Calculated properties

| Compound | Space group | Case | Method | Remark | Result |
|---|---|---|---|---|---|
| amorphous In-Ga-Zn-O (In:Ga:Zn = 1:4:1) | - | In atom (neighbours O at 2.13, 2.14, 2.15 and 2.20 Å; nearest metal Ga at 3.12 Å; 1.36 Å from the defect) at an O vacancy (charge +1; the missing O was bonded to 1 In and 2 Ga; nearest metals In at 1.4 Å, Ga at 1.8 Å, Ga at 3.2 Å, Ga at 3.3 Å and Ga at 3.4 Å) | LAK on r2SCAN geometries | not checked against measurements; a learned potential made the glass; the isotropic part lacks core polarization; this form is never the stable one in HSE06 | ¹¹⁵In isotropic hyperfine coupling constant 1807 MHz; ¹¹⁵In hyperfine coupling tensor principal component (smallest in magnitude) 1739 MHz; intermediate-magnitude principal value of the ¹¹⁵In hyperfine tensor 1744 MHz; principal value of A(¹¹⁵In) with the largest magnitude 1939 MHz |
| amorphous Al2O3 between TiN(001) electrodes with 5.2 more O per nm² | - | model's 29 Al atoms bonded to five O in the amorphous Al2O3 in a stack | PBEsol on r2SCAN geometries | atoms' shifts narrowly missed their lab check; one small model of the interface; the stack has a lower, rebuilt form; the shift's zero is unsure by a few tenths of an eV; the frozen core made Al's shifts 12% off in test molecules | mean initial-state ΔE$_B$(Al 2p) relative to the mean E$_B$ at 3–5.5 Å from the metal in amorphous Al$_2$O$_3$ -0.11 eV; minimum initial-state Al 2p core-level shift relative to the mean line in amorphous Al$_2$O$_3$ 3 to 5.5 Å from the metal -0.79 eV; highest Al 2p binding energy shift without final-state screening, with zero at the mean line in amorphous Al$_2$O$_3$ at a distance of 3 to 5.5 Å from the metal 0.84 eV |
| Ta(NtBu)(NEt2)3 adsorbed on hydroxylated anatase TiO2(001), with 4.7 terminal OH per nm² | - | coverage 0.39 per nm², intact | r2SCAN+rVV10 | the real surface's reconstruction is left out; at best metastable, as a reacted form is lower in r2SCAN+rVV10 | q$_{ads}$ (Bader, net) 0.16 e; ΔE$_{vac}$ on adsorption -0.69 eV |
| the reaction WCl5* + B* → WCl4* + BCl* on W(110) | - | - | r2SCAN+rVV10//rev-vdW-DF2 | this method puts whole depositions too far uphill | reaction energy at infinite separation of the adsorbed species -0.20 eV |
| monoclinic zirconia | P2$_1$/c | oxygen divacancy (V$_{\mathrm{O}}$–V$_{\mathrm{O}}$), charge -1, spin 1/2, on the O site with 4 Zr at a mean 2.21 Å and the O site with 4 Zr at a mean 2.21 Å, about Ci symmetry, nucleus: Zr with 6 O at 2.05 to 2.26 Å, 3.46 Å from the atom with the most spin, mean of 2 alike | PBEsol on HSE06 geometries | hardly checked against measurements for such a metal; the orbital term is left out, and may be large; the isotropic part lacks core polarization | b(⁹¹Zr) (axial hf coupling, A∥ = a + 2b) -1.70 MHz |
| HCl/monolayer MoS$_2$, freestanding | - | coverage 0.72 per nm², intact | HSE06-D3//r2SCAN+rVV10 | not checked against measurements | adsorption energy (negative if bound) -0.23 eV |
| the gas-phase reaction InCl3 → InCl2 + Cl | - | - | a collision-limit estimate on r2SCAN-D4//PBE0-D3(BJ) | not checked against measurements | log10 of the upper-bound first-order rate constant (s⁻¹) in the high-pressure limit at 200 °C -21.7; log10 of the upper-bound first-order rate constant (s⁻¹) in the high-pressure limit at 300 °C -14.9; log10 of the upper-bound first-order rate constant (s⁻¹) in the high-pressure limit at 400 °C -10.1 |
| two-atom system of uncharged V and Os in free space | - | lowest electronic state found, relative to the separate atoms | scalar-relativistic PBE0 | not checked against measurements | interatomic potential energy U(r) at r = 0.3 Å 9721.4 eV; interatomic potential energy U(r) at r = 0.35 Å 6484.8 eV; interatomic potential energy U(r) at r = 0.4 Å 4419.8 eV; interatomic potential energy U(r) at r = 0.45 Å 3087.5 eV; interatomic potential energy U(r) at r = 0.5 Å 2216.2 eV; interatomic potential energy U(r) at r = 0.6 Å 1209.9 eV |
| fluorinated bixbyite In2O3(111), with 3.4 bridging F per nm² | - | etch step HCl(g) → Cl (on 3 In) + H (on 1 O) (HCl splitting its H-Cl bond, starting over In and O), 1.78 nm² cell | RPBE//r2SCAN+rVV10 | not checked against measurements | pre-reaction adsorption energy (negative = favorable) -0.04 eV; E(product) − E(separated reactants) -0.94 eV |
| rs-Al$_{0.67}$Sc$_{0.33}$N with 8.33 cation% Mg and 8.33 cation% Ti | - | stress-free, one quasi-random Al24Sc16Ti4Mg4N48 cell | HSE06 on r2SCAN+rVV10 geometries | this method missed its lab check | calculated bandgap energy (counting any defect levels) 1.6 eV |
| the aqueous conversion of [In(C2HO4)(H2O)6]²⁺ (capped trigonal prismatic, singlet, ligand bound by 1 carboxyl O, protonated at carboxyl O) to [In(C2HO4)(H2O)4]²⁺ (octahedral, singlet, ligand bound by 2 carboxyl O, protonated at carboxyl O) | - | balanced by liquid water; ligand, in any protonation state: oxalate | ωB97M-V/SMD//B3LYP-D4 with 12 explicit outer waters and a learned potential's vibrations | not checked against measurements; unsure by about 10 kJ/mol | change in standard Gibbs free energy at 25 °C 2.0 kJ/mol |
| homogeneous gas reaction WO$_2$Cl$_2$ + SiH$_4$ → W(SiH$_3$O)(OH)Cl$_2$ (addition route) | - | - | PW6B95-D3(BJ)//ωB97X-D3(BJ) | not checked against measurements; strong spin-orbit coupling is left out | heat of reaction ΔH at 298 K 19.8 kJ/mol |
| decomposition of chemisorbed or physisorbed Al(CH$_3$)$_3$F to surface-bound Al(CH$_3$)$_3$ and F on Al/Ir-terminated IrAl(110) | - | - | harmonic transition-state theory on rev-vdW-DF2 | this method missed its lab check on barriers | 200 °C forward rate constant, log10(k/s⁻¹) -5.2; 300 °C forward rate constant, log10(k/s⁻¹) -1.9; 400 °C forward rate constant, log10(k/s⁻¹) 0.4 |
| 1T-Nb$_2$CS$_2$ | P$\bar{3}$m1 | r2SCAN structure | r2SCAN | without dispersion, so weakly bound layers or chains may lie too far apart | Sharvin conductance per unit area through the (0001) plane 0.0819 ×10¹⁵ S/m²; Sharvin conductance per unit area through the (10$\bar{1}$0) plane 0.469 ×10¹⁵ S/m²; Sharvin conductance per unit area through the (11$\bar{2}$0) plane 0.478 ×10¹⁵ S/m²; Sharvin conductance per unit area through the (10$\bar{1}$1) plane 0.449 ×10¹⁵ S/m² |
| interface between fcc Cu(111) and C40-type TaSi$_2$(0001) | - | listed from the bottom up, matched at 13:4 surface cells, strained by up to 2.4%, each crystal's close-packed rows turned from the last one's by 14° | r2SCAN | an idealized interface | interlayer spacing between the lower Cu and the upper TaSi$_2$ 2.15 Å; interfacial Cu-Si bond length (shortest), lower Cu and upper TaSi$_2$ 2.29 Å; interfacial Cu-Ta bond length (shortest), lower Cu and upper TaSi$_2$ 2.49 Å |
| gaseous Al(N(CH3)2)Cl2 | - | - | PBE0-D3(BJ) | - | μ 2.26 D; ε$_{HOMO}$ -6.86 eV; calculated HOMO-LUMO gap (E$_{LUMO}$ − E$_{HOMO}$) 6.00 eV; zero-point correction 225.8 kJ/mol; absolute entropy at 298 K and standard pressure 379 J/(mol K) |
| reaction Ru(acac)2(CO)2(g) + 2 CH3OH(g) → Ru(s) + 9/2 C2H4(g) + 3 CO2(g) + 2 HCHO(g) | - | acac: acetylacetonate | r2SCAN+rVV10//rev-vdW-DF2 | this method missed its lab check, putting depositions too far uphill | ΔE$_{el}$ for the reaction 5.21 eV; ΔG$_{rxn}$ (200 °C, each gas at 1 bar) 0.01 eV; ΔG$_{rxn}$ (300 °C, each gas at 1 bar) -0.94 eV; ΔG$_{rxn}$ (400 °C, each gas at 1 bar) -1.89 eV |
| beta-silicon nitride | - | germanium–phosphorus complex (Ge$_{\mathrm{Si}}$–P$_{\mathrm{Si}}$), charge +1, atom: P with 4 N at 1.64 to 1.66 Å, part of the defect | r2SCAN ΔSCF | such values missed their lab check, which had only other elements | P 2p XPS chemical shift vs. P on the Si site (q = +1) -0.05 eV; initial-state term of ΔE$_B$(P 2p) (reference: P on the Si site, defect charge +1) -0.06 eV; core-hole screening contribution to the P 2p binding-energy shift with respect to substitutional P_Si with charge +1 0.01 eV |
| the gas-phase reaction Al(C2H5)3 → Al(C2H5) + CH3CH2CH2CH3 | - | - | CCSD(T)//PBE0-D3(BJ) | not checked against measurements | ΔH$_{rxn}$ at 298 K 113.9 kJ/mol |
| monoclinic gallium oxide | - | nitrogen–hydrogen complex (N$_{\mathrm{O}}$–H$_{\mathrm{i}}$), charge +1, spin 1/2, on the O site with 3 Ga at a mean 1.87 Å, about C1 symmetry, nucleus: Ga with 5 O at 1.95 to 2.11 Å and 1 N at 1.96 Å, 1.96 Å from the atom with the most spin | r2SCAN on HSE06 geometries | this charge is never the stable one | Voronoi spin population of the atom -0.006 electrons |
| F2 adsorbed on fluorinated monoclinic HfO2(001), with 7.6 bridging F per nm² | - | coverage 0.95 per nm², reacted: split into 2 × F (on Hf), 1 F-F bond opened | rev-vdW-DF2//r2SCAN+rVV10 | not checked against measurements; one of several forms of this termination; the surface is metastable, as it has a lower form; other products may be lower | ΔE$_{ads}$, reactive, from the gas phase (exothermic < 0) -3.13 eV |
| diamond cubic silicon | - | selenium–hydrogen complex (Se$_{\mathrm{Si}}$–H$_{\mathrm{i}}$), charge 0, C3v symmetry, local vibrational mode: the 2nd highest of 2, a bend or wag of H across its bond to Si, 2-fold degenerate | r2SCAN | - | proportion of the vibrational mode's kinetic energy localised on the hydrogen of the defect 0.98 |
| Nb-doped polar orthorhombic (Pca2_1) ZrO$_2$ with Nb on 12.5% of the cation sites and compensating vacancies on 3.12% of the cation sites | - | stress-free, one quasi-random Zr27Nb4O64 cell, single domain, axis 1 the long one and 3 along the polarization as counted from fluorite | r2SCAN+rVV10 | not checked against measurements | elastic modulus C44 73 GPa; elastic modulus C55 79 GPa; elastic modulus C66 115 GPa |
| InGaZnO$_4$ quenched into the amorphous state at 3 K ps⁻¹ | - | Ga atom (neighbours O at 1.84, 1.86, 1.86 and 1.88 Å; nearest metal Zn at 2.96 Å; 2.57 Å from the defect) at interstitial H (charge 0; as H on metal; nearest metals Zn at 1.7 Å, In at 2.4 Å, Ga at 2.5 Å, Ga at 2.6 Å and In at 3.0 Å) | HSE06 on r2SCAN geometries | a learned potential made the glass; this method's Ga and In couplings were 30 to 70% too small in two measured radicals; the isotropic part lacks core polarization; this form is never the stable one in HSE06 | isotropic component of the ⁶⁹Ga hyperfine coupling tensor -27.4 MHz; ⁶⁹Ga principal hyperfine coupling (smallest in magnitude) -26.8 MHz; ⁶⁹Ga hyperfine tensor eigenvalue of second-largest magnitude -27.6 MHz; ⁶⁹Ga hyperfine principal value (largest in magnitude) -27.9 MHz |